Q: What does SevenNet-0+D3(BJ) (machine-learned potential) give for rhombohedral S₄Se₃Zn₇ (R3m, rhombohedral) (R3m-type order, 43% pairs of dissimilar atoms)?
A: The energy relative to the R3m order with 14% unlike pairs is 0.633 meV/atom.